Simulation summary

| crystal | space group | case | method | remark | result |
|---|---|---|---|---|---|
| AgInS₂O₈ | C2/m, no. 12 | - | SevenNet-0 (machine-learned potential) | - | minimum optical phonon frequency ω_min at the Γ point (imaginary modes negative) 17.49 cm^-1 |
| Na₂CdSTe | P3m1, no. 156 | - | DFT-PBEsol | - | electron effective mass 0.13 mₑ |
| OsOI₂ | Immm, no. 71 | - | vdW-DF-cx | - | minimum optical phonon frequency ω_min at the Γ point (imaginary modes negative) 65.32 cm^-1 |
| LiAgGa₂S₄ | I-42m, no. 121 | - | PET-OMat-S (machine-learned potential) | - | bulk modulus 52 GPa |
| NbNi₃ | Pmmn, no. 59 | -0.8% (010) biaxial strain | DFT-HSE06 | - | calculated band gap Eg 0.00 eV |
| Ba₃B₂Hf₃O₁₂ | P-62m, no. 189 | - | DFT (LDA) | doubtful | directionally averaged hole effective mass (harmonic mean) 2.658 mₑ |
| Al₃BP₃As | Pmm2, no. 25 | +0.75% (001) biaxial strain | MACE-MPA-0 (machine-learned potential) | - | elastic strain energy 0.753 meV per atom; mean biaxial stress (tension positive) 0.847 GPa |
| La₂Pt | I4/mcm, no. 140 | lattice fixed to that of La₂Ni | DFT (LDA) | - | DOS near EF (about ±0.2 eV) 1.008 states/eV per atom |
| CsSbCl₆ | R-3, no. 148 | +1.2% (0001) biaxial strain | DFT-r2SCAN | doubtful: two programs disagree under PBEsol | optical anisotropy Δn (ne − no) 0.030 |
| Cu₂AuSn₂ | P3m1, no. 156 | - | WC | - | DOS near EF (about ±0.2 eV) 0.385 states/eV per atom |
| BeCd₃Se₄ | I-42m, no. 121 | - | DFT-PBEsol | without LO-TO splitting | top zone-centre optical mode 459 cm^-1 |
| ordered Ga₀.₅Al₀.₅P | R3m, no. 160 | - | RPA@r2SCAN | - | formation energy -0.67 eV atom⁻¹ |
| Ti₃TeO₅ | P31m, no. 157 | - | SevenNet-0+D3(BJ) (machine-learned potential) | - | bulk modulus 41 GPa |
| TeSe2 | C2/m | -4.5% biaxial strain in the (100) plane, other dimensions held | HSE06+D3(BJ) | - | calculated lowest direct bandgap 1.445 eV; elastic strain energy 37.31 meV per atom; mean biaxial stress (tension positive) -4.868 GPa |
| Mo₆AlGe | Pm-3, no. 200 | - | DFT-r2SCAN | - | DOS near EF (about ±0.2 eV) 0.460 states/eV per atom |
| BaZn₂Ni | R3m, no. 160 | - | DFT-PBEsol | - | DOS near EF (about ±0.2 eV) 0.654 states/eV per atom; average Fermi velocity 4.565 10⁵ m/s; modulus of rigidity (Hill average) 17.52 GPa; isotropic Young's modulus in the Voigt–Reuss–Hill (VRH) scheme 47.46 GPa; elastic constant C11 114.9 GPa; elastic constant C12 54.39 GPa |
| TiNiPd₂ | P4/mmm, no. 123 | - | DFT-PBEsol | - | bulk modulus 209 GPa |
| Nb₃Rh | Pm-3n, no. 223 | - | LDA (VWN) | - | DOS near EF (about ±0.4 eV) 0.939 states/eV per atom |
| FeGaO₃ | P6₃/mmc, no. 194 | - | DFT-PBEsol | not the ground state | volume 10.5 Å^3/atom |
| InAl₂P₂Sb | Cm, no. 8 | +2.4% [100] uniaxial strain | DFT-r2SCAN | - | volume 25.2 Å^3/atom |
| Zr2Ge | P4/nmm | - | r2SCAN+rVV10 | - | DOS near EF (about ±0.2 eV) 0.619 states/eV per atom |
| MgLaNO | P4/mmm, no. 123 | - | HSE12s | - | calculated band gap Eg 1.30 eV |
| ordered HgS₀.₅Se₀.₂₅Te₀.₂₅ | I-42m, no. 121 | - | Stillinger-Weber (force field) | - | volume 27.8 Å^3/atom |
| NiCu3 | P4/mmm | - | DFT-HSE06 | doubtful: it includes the strain energy of another functional's geometry | formation energy 0.08 eV atom⁻¹ |